Calculated properties

Crystal, Symmetry, System, Functional, Result
trigonal Zn₄S₃Te (112̄0) surface, "P3m1, #156", 9.8 Å thick film, DFT-PBEsol, surface energy 0.31 J/m2
pyrite-type RuTe₂, -, "neutral ruthenium vacancy, supercell size: 24 atoms", DFT-r2SCAN, mean outward shift of the defect site's first shell of neighbours 0.038 Å; largest shift of a host atom 0.049 Å